DFT results

According to DFT (PBEsol), a (100)-oriented film of Ca4Sb2N (slab thickness of about 10 Å, indexed in the ordered cell, Ca atoms nearest the surface replaced with Sr) has a work function of 3.8 eV.

At the DFT (PBEsol) level, Mn3Ir(1 1 1) (No. 221) (slab thickness = 4.1 Å) shows a work function of 5.2 eV.

At the SG4 level, delta′-Ti2N(1 0 1) (No. 141) (slab thickness = 14.9 Å) shows a work function of 2.7 eV.

At the DFT (PBEsol) level, Pt3Ag5(1 1 0) (No. 123) (slab thickness = 5.9 Å) shows a work function of 4.9 eV.

At the DFT (r2SCAN) level, the (11-20) surface of BaCuTeO6 (P312) (5.1 Å film) shows a work function of 7.2 eV.

According to vdW-DF-cx, ScAgGe(11-20) (No. 187) (slab thickness = 6.5 Å) has a work function of 4.0 eV.

According to r2SCAN+D3(BJ), CaBi(1 1 0) (No. 123) (slab thickness = 5.2 Å) has a work function of 3.9 eV.

According to r2SCAN+SOC, YHf5N6(0 1 0) (No. 12) (slab thickness = 9.6 Å) has a work function of 3.4 eV.

According to DFT (r2SCAN), RhBi2(0 0 1) (No. 14) (slab thickness = 12.3 Å) has a work function of 4.3 eV.

According to DFT (PBEsol), β-Nb2C(10-10) (slab thickness = 6.2 Å) has a work function of 3.7 eV.

At the DFT (PBEsol) level, Ni8Cu(1 1 0) (No. 139) (slab thickness = 20.8 Å) shows a work function of 5.1 eV.

At the DFT (r2SCAN) level, Ge3Se4(0 1 0) (No. 12) (slab thickness = 3.7 Å) shows a work function of 5.0 eV.